{"compound": "InGaZnO4 (amorphous, quench rate = 3 K/ps)", "system": "In atom (bonded to 5 O; 2.60 Å from the defect) at interstitial H (charge +1; as a hydroxyl; nearest metals Ga at 2.4 Å, In at 2.6 Å, Zn at 2.7 Å, Zn at 2.7 Å and Ga at 2.9 Å)", "method": "HSE06 on r2SCAN geometries", "remark": "such values missed their lab check, which had only other elements; a learned potential made the glass", "¹¹⁵In nuclear quadrupole coupling constant (C_Q) [MHz]": -298}